First-principles data

Q: What does r2SCAN give for a Pt_Si-F_i pair in diamond cubic Si in Fd-3m, #227 (total magnetic moment 1 μB for q = 0 and 0 μB for q = -1, metastable configuration at q = 0) (remark: this method missed its lab check)?
A: The (0/−1) CTL above the VBM is 0.35 eV and the (0/−1) CTL below the CBM is 0.43 eV.

Q: What does RPBE//rev-vdW-DF2 give for the decomposition of surface-bound H2O2 to surface-bound OOH and H on Rh(111) with 3.0 coadsorbed CH2CHCH2 per nm² (supercell area of 1.01 nm²) (remark: a reactant or product has no intact minimum; the clean surface's value is doubtful)?
A: The ΔE_a,app (covered − clean), with gas-phase reference states is 0.22 eV.